First-principles data

Task: estimate the vdW-DF2 result for CF2 adsorbed on bare TaC(100) (coverage 0.78 per nm², intact) (remark: at best metastable, as a reacted form is lower in r2SCAN+rVV10).
Answer: min. d(C–Ta), adsorbate C to surface Ta 2.16 angstrom